Ba2CaYCo8O14 [P1] by hybrid DFT (HSE06) => theoretical bandgap energy 2.05 eV
HgOsO4 [C2/c] by r²SCAN+rVV10 => atomic volume 18.5 Å³/atom
SrZrGeO5 [C2/c] by DFT (r2SCAN) => elastic modulus c46 25.4 GPa
KMg(SO4)2 [P-1] by DFT (r2SCAN) => electron effective mass along a direction 12° from [10−1] 0.84 m_0, electron effective mass along a direction 8° from [1−10] 6.5 m_0, electron effective mass along a direction 5° from [111] 11 m_0
CsPdH2 [Cmcm] by DFT (r2SCAN) => elastic modulus c44 2.0 GPa, elastic modulus c55 1.3 GPa, elastic modulus c66 3.1 GPa
SrMgZnSi2 [I-4m2] by DFT (r2SCAN) => ΔHf -0.36 eV per atom
ThTa2O7 [C2/m] by DFT (r2SCAN) => elastic modulus c46 -32.6 GPa
HfZr2Co [Pnma] by DFT (r2SCAN) => Vzz(Hf) -11.4 ×10²¹ V/m², (Vxx − Vyy)/Vzz at the Hf site 0.88, size of the Hf NMR quadrupolar coupling CQ 927 MHz, maximum hafnium nuclear quadrupole resonance (NQR) frequency 182 MHz, Vzz(Zr) 5.77 ×10²¹ V/m², (Vxx − Vyy)/Vzz at the Zr site 0.34
SrYIrO6 [P-31c] by DFT (r2SCAN) => elastic modulus c11 184 GPa, elastic modulus c12 100 GPa, elastic modulus c13 58.9 GPa, elastic modulus c33 73.1 GPa, elastic modulus c44 42.5 GPa, elastic modulus c15 12.3 GPa
La2AuO4 [I4/mmm] by DFT (r2SCAN) => real permittivity ε′ at 633 nm 1.5, ε″(633 nm) 0.24
Cu2CdB2O6 [P2_1/c] by r²SCAN+U => largest spin magnetic moment in an atom-centered sphere 0.71 Bohr magnetons, ΔE (lowest non-altermagnetic order minus lowest altermagnetic order) -2.9 meV per magnetic atom
FeP2O6 [C2/c] by r²SCAN+U => total magnetic moment per atom 0.00 Bohr magnetons per atom
Cu15Ti2V3S20 [P-42m] by DFT (r2SCAN) (remark: metallic, and in good metals electrons carry most of the heat) => K/μ 1.87, longitudinal sound velocity vL 4.37 km s⁻¹, shear-wave speed cs 2.44 km s⁻¹, average sound velocity 2.71 km s⁻¹, Debye temperature 299 K, κph,min 0.70 W/mK
Ti3Rh2In3 [P-62m] by DFT (r2SCAN) => average interband contribution to Im(ε) in the 800–2500 nm range 50
Ba2CaLaS4 [P2/m] by r²SCAN+rVV10 => size of the La NMR quadrupolar coupling CQ 18.7 MHz, maximum lanthanum nuclear quadrupole resonance (NQR) frequency 3.95 MHz
Y4N3 [Pm-3m] by DFT (r2SCAN) => plasma frequency 3.27 eV, Fermi velocity vF (rms) 4.34 ×10⁵ m/s, ρ0λ product 22.2 ×10⁻¹⁶ Ω m²
La2Mn12GaGe11 [Cm] by DFT (r2SCAN) => shortest Ga–Ge bond length 2.43 Å, closest Ge–Ge contact distance 2.44 Å, shortest Mn–Ge bond length 2.56 Å, shortest La–Ge bond length 2.88 Å
Ba2AmZrO6 [P4/mmm] by DFT (r2SCAN) => energy above the convex hull 37 meV/atom, cohesive energy (E_coh) 6.21 eV per atom, volumetric mass density 7.35 g/cm3, energy of formation including the spin-orbit interaction -3.344 eV per atom
La2RhN3 [Immm] by DFT (r2SCAN) => atomic volume 15.4 Å³/atom
Sc2RuAu [P4/mmm] by DFT (r2SCAN) => shortest Sc–Ru bond length 2.77 Å, shortest Sc–Au bond length 2.93 Å
Zr4BTe4 [C2/m] by DFT (r2SCAN) => density of states at the Fermi energy 0.28 per eV per atom
YBi2 [I4/mcm] by r²SCAN+rVV10 => plasma frequency 5.18 eV, Fermi velocity vF (rms) 9.42 ×10⁵ m/s, ρ0λ product 18.2 ×10⁻¹⁶ Ω m², minimum plasma frequency 1.08 eV, maximum plasma frequency 6.30 eV, electrical resistivity times electron mean free path (ρ·λ) for transport along the best axis 12.3 ×10⁻¹⁶ Ω m²
La2ZnSnBi3 [P-4m2] by r²SCAN+rVV10 => ΔHf -0.72 eV per atom
TlMnTc2O8 [C2/m] by DFT (r2SCAN) => saturation magnetization 0.23 T, spin polarization P at the Fermi energy -100 %